Calculated properties

Hf3C2N (space group I4/mmm)
functional: AM05
near-Fermi-level density of states (DOS, window half-width ≈ 0.2 eV): 0.196 states/eV per atom

ZnCuSSe (space group P3m1)
functional: PBE+D4
near-Fermi-level density of states (DOS, window half-width ≈ 0.2 eV): 0.485 states/eV per atom
average Fermi velocity: 3.851 10⁵ m/s

Mo2P2O (space group R-3m)
functional: DFT-r2SCAN
near-Fermi-level density of states (DOS, window half-width ≈ 0.2 eV): 0.511 states/eV per atom

HfN (space group P63/mmc), (10-10) surface, 10.8 Å film
functional: DFT-PBE
near-Fermi-level density of states (DOS, window half-width ≈ 0.2 eV): 0.368 states/eV per atom

ordered Ta0.5Nb0.5Ru (space group P4/mmm), (110)-oriented surface, film thickness 6.5 Å
functional: DFT-PBE
near-Fermi-level density of states (DOS, window half-width ≈ 0.2 eV): 0.882 states/eV per atom

Si2CGe (space group P3m1), (11-20)-oriented surface, film thickness 8.5 Å
functional: DFT-PBE
remark: doubtful
near-Fermi-level density of states (DOS, window half-width ≈ 0.2 eV): 0.166 states/eV per atom

rutile VO2 (space group P42/mnm), (001) surface, 5.6 Å film
functional: revPBE
near-Fermi-level density of states (DOS, window half-width ≈ 0.2 eV): 0.465 states/eV per atom
DOS spin polarization near EF: 99.88 %
largest on-site spin moment: 1.136 μB

NiPd5 (space group P-3m1), (10-10)-oriented surface, film thickness 7.2 Å
functional: DFT-PBE
near-Fermi-level density of states (DOS, window half-width ≈ 0.2 eV): 1.845 states/eV per atom
DOS spin polarization near EF: -45.54 %
largest on-site spin moment: 0.962 μB

NbTiO4 (space group I-4m2), (100)-oriented surface, film thickness 7.8 Å
functional: DFT-PBE
near-Fermi-level density of states (DOS, window half-width ≈ 0.2 eV): 0.188 states/eV per atom

β-brass (ZnCu) (space group Pm-3m), (110)-oriented surface, film thickness 10.3 Å
functional: optB88-vdW
near-Fermi-level density of states (DOS, window half-width ≈ 0.2 eV): 0.345 states/eV per atom

NbSiC2 (space group P63mc)
functional: DFT-PBE
near-Fermi-level density of states (DOS, window half-width ≈ 0.2 eV): 0.424 states/eV per atom

MoCoGe2 (space group P21), (100)-oriented surface, film thickness 14.5 Å
functional: DFT-PBE
near-Fermi-level density of states (DOS, window half-width ≈ 0.2 eV): 0.524 states/eV per atom

Nb2AsP (space group Imm2)
functional: DFT-r2SCAN
near-Fermi-level density of states (DOS, window half-width ≈ 0.2 eV): 0.160 states/eV per atom
average Fermi velocity: 3.286 10⁵ m/s

WNi, slab model of the (110) surface, thickness ≈ 9 Å, Ru substituted for the outermost W
functional: DFT-r2SCAN
near-Fermi-level density of states (DOS, window half-width ≈ 0.2 eV): 0.983 states/eV per atom

TiH2, slab model of the (110) surface, ~8 Å thick
functional: DFT-PBE
near-Fermi-level density of states (DOS, window half-width ≈ 0.2 eV): 0.515 states/eV per atom

NiCoFe2B2 (space group Fmm2), (110)-oriented surface, film thickness 5.3 Å
functional: DFT-PBEsol
near-Fermi-level density of states (DOS, window half-width ≈ 0.2 eV): 0.823 states/eV per atom
DOS spin polarization near EF: -40.37 %
largest on-site spin moment: 2.553 μB

RhCo (space group P63/mmc)
functional: WC
near-Fermi-level density of states (DOS, window half-width ≈ 0.2 eV): 1.457 states/eV per atom
average Fermi velocity: 3.004 10⁵ m/s
DOS spin polarization near EF: -12.96 %
largest on-site spin moment: 1.780 μB

InAl3, (0001) film, about 8 Å thick
functional: DFT-PBEsol
remark: doubtful
near-Fermi-level density of states (DOS, window half-width ≈ 0.2 eV): 0.530 states/eV per atom

2H-TaS2
functional: DFT (LDA)
near-Fermi-level density of states (DOS, window half-width ≈ 0.2 eV): 0.755 states/eV per atom

rock-salt ScS, (110)-oriented surface, film thickness 7.3 Å
functional: DFT-PBE
near-Fermi-level density of states (DOS, window half-width ≈ 0.2 eV): 0.556 states/eV per atom

Al, slab model of the (111) surface, ~9 Å thick
functional: SCAN
near-Fermi-level density of states (DOS, window half-width ≈ 0.2 eV): 0.435 states/eV per atom

Ti (space group Fm-3m), (110)-oriented surface, film thickness 14.3 Å
functional: DFT-PBE
near-Fermi-level density of states (DOS, window half-width ≈ 0.2 eV): 1.581 states/eV per atom

W, slab model of the (001) surface, thickness ≈ 14 Å, Au substituted for the outermost W
functional: DFT-PBE
near-Fermi-level density of states (DOS, window half-width ≈ 0.2 eV): 0.690 states/eV per atom

ReMoSe4 (space group Cm)
functional: rev-vdW-DF2
near-Fermi-level density of states (DOS, window half-width ≈ 0.2 eV): 0.407 states/eV per atom

PtNiGeSi (space group Pmn21)
functional: DFT-r2SCAN
near-Fermi-level density of states (DOS, window half-width ≈ 0.2 eV): 0.248 states/eV per atom

In, (0001) film, about 14 Å thick, with Bi for the outermost In
functional: DFT-PBEsol
near-Fermi-level density of states (DOS, window half-width ≈ 0.2 eV): 0.611 states/eV per atom

IrSn4 (space group Ccce), (110) surface, 11.3 Å film
functional: RPBE
near-Fermi-level density of states (DOS, window half-width ≈ 0.2 eV): 0.392 states/eV per atom

WNbGe2Si2 (space group Cm)
functional: DFT-PBE
near-Fermi-level density of states (DOS, window half-width ≈ 0.2 eV): 0.272 states/eV per atom

corundum-type Ti2O3
functional: BLYP
remark: doubtful
near-Fermi-level density of states (DOS, window half-width ≈ 0.2 eV): 0.399 states/eV per atom

ordered Cs0.25Rb0.75 (space group Fm-3m), (110)-oriented surface, film thickness 8.0 Å
functional: DFT-PBEsol
remark: doubtful: the k-mesh, or the interpolation on it, may be too coarse
near-Fermi-level density of states (DOS, window half-width ≈ 0.2 eV): 1.057 states/eV per atom

PdTiSi2 (space group Pmn21), (100)-oriented surface, film thickness 3.9 Å
functional: WC
near-Fermi-level density of states (DOS, window half-width ≈ 0.2 eV): 0.675 states/eV per atom

MoWTaP3 (space group Amm2)
functional: DFT-PBE
near-Fermi-level density of states (DOS, window half-width ≈ 0.2 eV): 0.416 states/eV per atom